We ran scalar-relativistic r2SCAN on a two-atom system of uncharged I and Hg in free space (lowest-lying state found, unrestricted orbitals) and found that its net number of unpaired spins at a separation of 1.6 Å is 1, its net number of unpaired spins at a separation of 1.8 Å is 1, its net number of unpaired spins at a separation of 2 Å is 1, its net number of unpaired spins at a separation of 2.2 Å is 1, its net number of unpaired spins at a separation of 2.4 Å is 1 and its net number of unpaired spins at a separation of 2.6 Å is 1. When TaCl5/RuAl(110), clean surface (molecularly adsorbed at 1.00 per nm²) is calculated with r2SCAN+rVV10 (remark: at best metastable, as a reacted form is lower in r2SCAN+rVV10), the sum of the net atomic Bader charges over the adsorbate is -0.83 e and the work function shift upon adsorption is 0.73 eV.